PBEsol predicts that Au2Sb [P6_3/mmc] has a resistivity times mean free path, ρλ (along c) of 14.00 10⁻¹⁶ Ω m².
PBEsol gives Lu2In [P6_3/mmc] a resistivity times mean free path, ρλ (along c) of 9.556 10⁻¹⁶ Ω m².